Relaxed structures from a DFT study of interstitial Ni at the Ga core of the 90° Shockley partial in GaAs (F-43m)

They can include metastable forms and reference structures, such as a clean host or a free molecule. Learned potentials proposed many of the starting structures, and made any amorphous part.

The defect in the dipole's cell (As288Ga288Ni, charge +1, net moment 1 μB), relaxed in r2SCAN:
577
Lattice="19.6274 -19.6999 0.0151 21.968 19.6999 -0.0305 0 0 16.0337" pbc="T T T"
As 20.432 -16.824 0.024
Ga 22.709 -15.976 0.017
As 15.678 -13.548 0.021
As 22.612 -13.527 0.014
Ga 17.993 -12.719 0.02
Ga 24.883 -12.656 0.006
As 10.986 -10.27 0.027
As 17.968 -10.259 0.011
Ga 13.321 -9.445 0.006
Ga 20.284 -9.436 0.007
As 20.324 -6.978 0
Ga 29.488 -6.219 0.006
Ga 8.676 -6.067 0.026
As 36.218 -3.767 0.006
As 8.674 -3.526 0.018
Ga 3.841 -2.872 0.02
Ga 1.12 0.423 0.038
Ga 7.722 0.714 0.032
As 35.44 2.807 0.014
As 7.547 3.088 -0.002
Ga 37.745 3.692 0.004
As 16.66 6.129 -0.009
As 30.601 6.094 0.025
As 23.584 6.168 -0.01
Ga 32.942 6.936 0.009
Ga 18.969 6.962 -0.013
Ga 25.921 6.984 -0.005
As 19.01 9.416 -0.005
As 25.969 9.454 -0.004
Ga 14.433 10.218 0.016
Ga 21.314 10.253 -0.01
Ga 28.303 10.284 0.01
As 21.289 12.711 -0.009
As 28.307 12.771 -0.003
Ga 16.684 13.492 -0.006
Ga 23.595 13.537 -0.009
As 23.501 15.996 -0.014
Ga 18.847 16.803 -0.01
As 3.483 -0.417 0.08
Ga 30.593 3.605 0.07
As 14.405 12.653 0.057
Ga 31.812 -3.009 0.158
As 32.294 -0.659 0.561
Ni 9.234 -0.775 0.897
As 12.286 -3.654 1.94
As 28.75 -0.478 1.937
As 34.688 -0.528 1.909
Ga 24.318 0.426 1.918
Ga 10.718 0.658 1.909
As 16.982 -16.829 2.027
Ga 19.278 -15.989 2.029
As 19.167 -13.537 2.021
As 26.028 -13.44 2.015
Ga 14.47 -12.767 2.027
Ga 21.465 -12.71 2.02
As 14.47 -10.284 2.018
As 21.436 -10.257 2.009
As 28.306 -10.229 1.988
Ga 30.622 -9.49 1.995
Ga 9.819 -9.412 2.032
Ga 16.801 -9.45 2.018
Ga 23.732 -9.421 2.009
As 30.615 -7.069 1.995
As 16.847 -6.98 2.016
As 23.764 -6.973 1.999
As 9.843 -6.91 2.034
Ga 19.18 -6.159 2.006
Ga 26.069 -6.167 1.993
Ga 12.202 -6.126 1.978
As 5.084 -3.656 2.023
As 19.306 -3.699 2.004
As 26.158 -3.716 1.986
Ga 14.679 -2.865 1.982
Ga 21.642 -2.859 1.988
Ga 28.463 -2.934 1.991
Ga 35.115 -2.925 2.021
As 14.992 -0.414 1.958
As 21.954 -0.411 1.969
Ga 17.36 0.409 1.961
Ga 39.293 0.417 1.992
Ga 4.68 0.462 2.037
As 4.23 2.895 2.014
As 17.665 2.854 1.983
As 24.627 2.872 1.973
As 10.856 3.05 1.978
Ga 34.169 3.541 2.025
Ga 19.99 3.694 1.98
Ga 27.008 3.662 1.983
Ga 6.445 3.842 2.046
Ga 13.186 3.758 1.989
As 20.11 6.149 1.99
As 27.086 6.134 1.992
As 34.102 6.051 2.005
As 13.241 6.191 1.99
Ga 29.438 6.931 2.034
Ga 8.694 7.049 1.96
Ga 15.55 6.965 1.997
Ga 22.428 6.986 1.99
As 15.572 9.405 2.013
As 22.476 9.445 1.995
As 29.466 9.424 2.014
Ga 17.865 10.237 1.998
Ga 24.796 10.273 1.997
As 17.834 12.686 2
As 24.786 12.738 1.996
Ga 20.122 13.521 1.995
Ga 27.109 13.574 2.001
As 20.02 15.972 1.987
Ga 22.302 16.809 1.987
As 21.99 19.266 1.995
Ga 32.896 -6.259 2.096
Ga 7.429 -2.821 2.083
As 31.714 2.745 2.113
As 32.867 -3.833 2.181
As 7.245 -0.353 2.283
Ga 31.024 0.359 2.353
As 11.708 -0.409 3.855
Ga 27.631 0.399 3.895
Ga 35.836 0.395 3.889
As 20.438 -16.828 4.03
Ga 22.716 -15.987 4.049
As 15.684 -13.552 4.026
As 22.614 -13.537 4.024
Ga 17.999 -12.723 4.023
Ga 24.89 -12.683 4.038
As 10.983 -10.277 4.032
As 17.975 -10.265 4.016
As 24.859 -10.247 4.016
Ga 27.157 -9.456 3.999
Ga 13.311 -9.426 4.02
Ga 20.289 -9.44 4.013
As 20.329 -6.984 4.005
As 27.161 -7.029 3.997
As 13.342 -6.94 4.011
Ga 29.473 -6.322 3.996
Ga 15.689 -6.131 4.017
Ga 22.639 -6.148 4.001
As 29.471 -3.911 3.978
As 36.251 -3.756 4.018
As 15.788 -3.659 4.025
As 22.756 -3.695 3.991
Ga 3.826 -2.881 4.019
Ga 18.159 -2.858 4.002
Ga 25.071 -2.873 3.986
Ga 11.157 -2.824 3.963
As 3.521 -0.418 4.008
As 18.429 -0.407 4.007
As 25.329 -0.422 3.962
As 38.197 -0.435 3.988
Ga 1.17 0.424 3.993
Ga 14.02 0.43 4.026
Ga 20.808 0.423 3.976
As 28.144 2.821 4.01
As 35.44 2.838 4.019
As 14.265 2.878 3.979
As 21.123 2.87 3.98
As 7.543 3.024 4.04
Ga 16.573 3.692 3.994
Ga 23.469 3.7 3.976
Ga 37.758 3.691 3.996
Ga 9.791 3.899 4.029
As 16.67 6.142 4.001
As 23.584 6.161 3.988
As 9.824 6.303 3.976
Ga 32.941 6.926 4.01
Ga 12.136 7.024 3.999
Ga 18.975 6.967 3.995
Ga 25.921 6.979 3.991
As 12.135 9.448 3.998
As 19.012 9.418 3.998
As 25.968 9.45 3.997
Ga 14.443 10.21 4.023
Ga 21.314 10.253 3.999
Ga 28.301 10.284 4.011
As 21.287 12.709 3.998
As 28.31 12.771 4.006
Ga 16.698 13.499 4.01
Ga 23.59 13.533 3.997
As 23.491 15.99 3.989
Ga 18.877 16.813 3.995
Ga 8.678 -6.049 4.051
As 8.703 -3.539 4.074
Ga 30.579 3.585 4.107
As 30.596 6.079 4.063
As 14.429 12.637 4.055
Ga 31.689 -3.037 4.192
Ga 8.096 0.663 4.432
As 31.179 -0.635 4.701
Ga 10.3 0.634 5.518
As 28.873 -0.616 5.735
As 34.838 -0.47 5.925
As 10.932 2.968 5.95
As 16.973 -16.835 6.035
Ga 19.272 -16 6.039
As 19.164 -13.545 6.029
As 26.032 -13.48 6.046
Ga 14.51 -12.724 6.028
Ga 21.463 -12.717 6.03
As 14.491 -10.257 6.018
As 21.433 -10.263 6.019
As 28.304 -10.224 6.01
Ga 30.616 -9.471 6.021
Ga 9.819 -9.421 6.039
Ga 16.817 -9.437 6.016
Ga 23.728 -9.424 6.018
As 16.86 -6.975 6.006
As 23.758 -6.979 6.008
As 30.614 -7.044 6.022
As 9.835 -6.928 6.049
Ga 19.189 -6.154 6.004
Ga 26.064 -6.187 6.002
Ga 12.18 -6.089 6.024
As 5.009 -3.71 6.029
As 19.315 -3.697 5.992
As 26.137 -3.744 5.995
As 12.236 -3.598 6.033
Ga 28.441 -3.016 5.962
Ga 21.646 -2.858 5.991
Ga 35.103 -2.932 6.009
Ga 14.642 -2.799 6.045
As 21.938 -0.409 5.975
Ga 17.304 0.419 6.042
Ga 24.267 0.441 5.969
Ga 39.34 0.417 5.971
As 4.219 2.882 6.04
As 17.682 2.862 5.998
As 24.602 2.883 5.989
Ga 13.222 3.747 5.996
Ga 20.003 3.692 5.989
Ga 26.969 3.693 5.983
Ga 34.249 3.677 6.037
As 20.115 6.149 5.998
As 34.154 6.142 6.018
As 13.256 6.184 5.99
As 27.07 6.154 6.003
Ga 15.558 6.975 6.01
Ga 22.431 6.975 5.994
Ga 29.42 6.955 6.038
Ga 8.687 7.05 5.998
As 15.579 9.413 6.025
As 22.469 9.433 6.001
As 29.457 9.435 6.021
Ga 17.876 10.233 6.004
Ga 24.786 10.25 6.003
As 17.851 12.676 6.003
As 24.759 12.71 6.003
Ga 20.133 13.528 6.005
Ga 27.073 13.533 6.006
As 20.036 15.982 5.999
Ga 22.32 16.82 6.001
As 22.063 19.284 5.993
Ga 32.912 -6.275 6.073
As 32.884 -3.844 6.136
Ga 7.307 -2.827 6.053
Ga 4.476 0.424 6.083
As 31.917 2.81 6.13
Ga 6.467 3.783 6.066
As 6.746 -0.415 6.155
As 14.907 -0.342 6.16
Ga 32.591 0.425 6.398
As 10.167 -0.409 7.742
Ga 10.825 -2.802 7.938
As 25.48 -0.412 7.907
Ga 27.882 0.416 7.857
Ga 35.948 0.375 7.901
As 20.429 -16.829 8.049
As 15.682 -13.55 8.035
As 22.617 -13.531 8.036
Ga 17.998 -12.721 8.032
Ga 24.892 -12.661 8.035
As 10.982 -10.268 8.047
As 17.973 -10.262 8.022
As 24.875 -10.22 8.022
Ga 13.317 -9.441 8.022
Ga 20.287 -9.434 8.02
Ga 27.176 -9.408 8.011
As 13.363 -6.965 8.001
As 20.329 -6.975 8.01
As 27.204 -6.968 8.01
Ga 15.708 -6.156 8.009
Ga 29.515 -6.191 8.02
Ga 8.599 -6.135 8.048
Ga 22.641 -6.138 8.008
As 36.244 -3.789 8.003
As 15.836 -3.697 7.995
As 22.764 -3.681 7.996
As 29.573 -3.737 8.007
Ga 3.821 -2.872 8.049
Ga 18.193 -2.872 7.999
Ga 25.084 -2.853 7.989
As 18.523 -0.427 7.981
As 38.26 -0.439 7.984
Ga 20.842 0.427 7.976
As 35.449 2.813 8.028
As 7.623 2.886 8.025
As 21.13 2.874 7.997
As 28.178 2.854 7.964
As 14.358 3.003 8.007
Ga 23.465 3.709 7.995
Ga 37.759 3.693 8.017
Ga 9.857 3.802 7.966
Ga 16.64 3.76 8.005
As 30.599 6.094 8.038
As 9.833 6.23 7.978
As 16.71 6.192 8.012
As 23.577 6.163 8.005
Ga 32.939 6.941 8.021
Ga 12.134 6.999 7.993
Ga 19.005 6.999 8.006
Ga 25.91 6.97 8.011
As 12.137 9.424 7.997
As 19.026 9.443 8.013
As 25.948 9.431 8.013
Ga 14.437 10.217 8.031
Ga 28.275 10.247 8.027
Ga 21.326 10.263 8.009
As 21.291 12.716 8.012
As 28.252 12.714 8.018
Ga 16.701 13.472 8.003
Ga 23.594 13.536 8.012
As 23.49 15.99 8.011
Ga 18.87 16.797 8.004
Ga 22.707 -15.986 8.05
As 8.514 -3.674 8.059
As 3.476 -0.419 8.126
Ga 1.141 0.417 8.076
Ga 7.886 0.405 8.14
Ga 30.591 3.606 8.077
As 14.414 12.651 8.068
Ga 31.89 -3.014 8.199
Ga 13.87 0.623 8.252
As 32.45 -0.625 8.696
Ga 11.647 0.626 9.34
As 34.726 -0.616 9.777
As 12.256 -3.587 9.878
As 28.768 -0.47 9.925
Ga 24.323 0.431 9.927
As 10.966 2.944 9.934
As 16.979 -16.829 10.046
Ga 19.275 -15.989 10.047
As 19.164 -13.537 10.037
As 26.039 -13.496 10.018
Ga 14.471 -12.771 10.037
Ga 21.461 -12.707 10.031
As 14.474 -10.29 10.025
As 21.435 -10.253 10.023
As 28.302 -10.237 10.005
Ga 16.804 -9.455 10.026
Ga 30.616 -9.495 10.01
Ga 23.731 -9.41 10.019
As 30.611 -7.073 10.012
As 16.854 -6.988 10.017
As 23.766 -6.963 10.012
As 9.837 -6.909 10.043
Ga 19.184 -6.16 10.015
Ga 26.072 -6.156 10.009
Ga 12.187 -6.075 9.967
As 19.317 -3.7 10.007
As 26.164 -3.703 9.997
Ga 35.118 -3.034 10.024
Ga 21.648 -2.854 9.998
Ga 28.473 -2.927 10.004
Ga 14.695 -2.825 9.976
As 15.218 -0.412 10.01
As 21.967 -0.406 9.973
Ga 17.503 0.415 10.011
Ga 39.28 0.419 10.018
As 4.233 2.877 10.033
As 17.711 2.87 10.006
As 24.626 2.876 9.99
Ga 34.154 3.554 10.028
Ga 20.016 3.705 10.008
Ga 27.006 3.664 10
Ga 6.479 3.763 9.993
Ga 13.209 3.833 9.981
As 27.085 6.134 10.009
As 34.099 6.058 10.017
As 13.271 6.247 10.011
As 20.125 6.158 10.011
Ga 29.436 6.934 10.049
Ga 8.689 7.039 9.969
Ga 15.577 6.995 10.016
Ga 22.436 6.988 10.012
As 15.586 9.426 10.031
As 22.475 9.444 10.016
As 29.465 9.423 10.03
Ga 17.877 10.249 10.02
Ga 24.792 10.266 10.018
As 17.839 12.694 10.024
As 24.771 12.727 10.019
Ga 20.127 13.523 10.018
Ga 27.088 13.559 10.025
As 20.019 15.975 10.015
Ga 22.299 16.811 10.014
As 21.976 19.268 10.025
Ga 9.82 -9.406 10.053
Ga 32.9 -6.301 10.116
As 5.041 -3.677 10.057
Ga 7.354 -2.799 10.102
Ga 4.658 0.434 10.113
As 31.701 2.763 10.132
As 32.864 -3.875 10.226
As 7.037 -0.344 10.282
Ga 31.026 0.381 10.404
As 11.78 -0.367 11.642
Ga 11.207 -2.761 11.931
Ga 27.644 0.396 11.902
Ga 35.689 0.396 11.947
Ga 9.839 3.839 11.94
As 20.43 -16.827 12.048
Ga 22.708 -15.982 12.038
As 15.673 -13.558 12.041
As 22.607 -13.534 12.035
Ga 17.991 -12.728 12.038
Ga 24.885 -12.684 12.014
As 10.985 -10.276 12.049
As 17.97 -10.269 12.031
As 24.855 -10.248 12.018
Ga 27.154 -9.458 12.011
Ga 13.314 -9.428 12.018
Ga 20.284 -9.44 12.026
As 20.327 -6.983 12.019
As 27.156 -7.03 12.012
As 13.35 -6.945 11.984
Ga 29.469 -6.328 12.015
Ga 15.701 -6.148 12.016
Ga 22.637 -6.145 12.015
As 29.46 -3.917 11.994
As 15.816 -3.685 11.999
As 22.755 -3.691 12.004
Ga 18.184 -2.867 12.008
Ga 25.07 -2.867 11.998
As 18.539 -0.422 12.042
As 25.335 -0.416 11.973
As 38.084 -0.437 11.96
Ga 1.128 0.42 12.04
Ga 14.076 0.395 11.983
Ga 20.88 0.424 12.012
As 28.143 2.823 12.027
As 35.412 2.843 12.022
As 14.277 2.868 11.964
As 21.14 2.874 12.01
As 7.574 3.003 12.023
Ga 16.573 3.69 12
Ga 23.48 3.704 12.003
Ga 37.747 3.683 12.01
As 16.679 6.142 12.017
As 23.592 6.165 12.011
As 9.839 6.259 11.961
Ga 32.939 6.928 12.03
Ga 12.134 7.033 12.007
Ga 18.98 6.969 12.013
Ga 25.927 6.983 12.013
As 19.013 9.42 12.021
As 12.131 9.453 12.017
As 25.974 9.454 12.017
Ga 14.444 10.2 12.044
Ga 21.315 10.253 12.02
Ga 28.307 10.292 12.027
As 21.283 12.708 12.023
As 28.321 12.78 12.021
Ga 16.692 13.491 12.036
Ga 23.586 13.53 12.021
As 23.479 15.985 12.021
Ga 18.855 16.812 12.011
Ga 8.685 -6.014 12.052
As 36.234 -3.761 12.06
As 8.723 -3.495 12.06
Ga 3.809 -2.879 12.051
As 3.457 -0.423 12.055
Ga 30.568 3.606 12.13
As 30.592 6.093 12.08
As 14.427 12.623 12.083
Ga 31.675 -3.046 12.222
Ga 8.101 0.624 12.345
As 31.144 -0.642 12.695
Ga 10.375 0.631 13.344
As 28.855 -0.631 13.755
As 10.91 2.964 13.93
Ga 19.262 -16 14.05
As 19.155 -13.545 14.047
As 26.023 -13.445 14.033
Ga 14.506 -12.723 14.046
Ga 21.455 -12.716 14.04
As 14.488 -10.255 14.028
As 21.425 -10.263 14.034
As 28.304 -10.239 14.015
Ga 30.611 -9.476 14.038
Ga 16.816 -9.44 14.033
Ga 23.722 -9.431 14.025
As 30.603 -7.053 14.043
As 16.859 -6.979 14.021
As 23.75 -6.984 14.021
As 9.851 -6.91 14.047
Ga 19.189 -6.159 14.023
Ga 26.055 -6.193 14.017
Ga 12.21 -6.126 14.005
As 5.052 -3.686 14.045
As 12.298 -3.656 13.968
As 19.318 -3.703 14.013
As 26.118 -3.75 14.009
Ga 28.421 -3.033 13.981
Ga 14.685 -2.87 14.02
Ga 21.652 -2.861 14.013
Ga 35.066 -2.925 14.048
As 34.753 -0.468 13.996
As 21.967 -0.414 14.021
Ga 17.382 0.412 14.038
Ga 24.292 0.438 14.002
Ga 39.242 0.41 13.985
As 4.214 2.897 14.034
As 17.669 2.857 14.013
As 24.611 2.883 14.014
Ga 13.197 3.739 13.952
Ga 19.998 3.692 14.013
Ga 26.976 3.692 14.008
Ga 6.442 3.835 13.987
As 20.114 6.147 14.018
As 34.152 6.137 14.034
As 13.25 6.177 13.997
As 27.077 6.156 14.024
Ga 8.697 7.032 13.975
Ga 15.552 6.965 14.02
Ga 22.433 6.978 14.016
As 15.575 9.403 14.047
As 22.476 9.436 14.021
As 29.462 9.444 14.038
Ga 17.869 10.231 14.025
Ga 24.795 10.26 14.022
As 17.84 12.677 14.033
As 24.776 12.722 14.022
Ga 20.122 13.53 14.023
Ga 27.096 13.553 14.02
As 20.017 15.986 14.02
Ga 22.3 16.822 14.02
As 21.984 19.282 14.009
As 16.957 -16.834 14.051
Ga 9.822 -9.412 14.055
Ga 32.9 -6.284 14.093
Ga 7.366 -2.802 14.057
As 6.784 -0.379 14.138
As 15.011 -0.421 14.062
Ga 4.475 0.444 14.077
As 31.896 2.825 14.139
Ga 34.231 3.671 14.064
Ga 29.423 6.962 14.062
As 32.857 -3.86 14.162
Ga 32.47 0.428 14.422
As 11.23 -0.358 15.63
As 25.492 -0.42 15.939
Ga 27.894 0.408 15.891
Ga 9.847 3.828 15.94
As 24.866 -10.222 16.033
Ga 27.169 -9.429 16.019
As 13.366 -6.972 16.016
As 27.185 -6.993 16.024
Ga 15.712 -6.166 16.032
Ga 22.639 -6.147 16.029
As 29.524 -3.781 16.023
As 15.835 -3.706 16.022
As 22.761 -3.689 16.021
Ga 18.191 -2.882 16.021
Ga 25.082 -2.86 16.013
Ga 11.117 -2.81 15.96
As 18.504 -0.434 16.022
As 38.209 -0.439 16.015
Ga 35.878 0.349 16.015
Ga 20.835 0.423 16.01
Ga 13.816 0.462 16.01
As 28.183 2.849 15.986
As 14.211 2.892 15.998
As 21.127 2.871 16.016
Ga 16.553 3.676 16.016
Ga 23.468 3.712 16.015
As 9.829 6.248 15.984
Ga 12.138 6.993 16.003
As 12.136 9.418 16.015
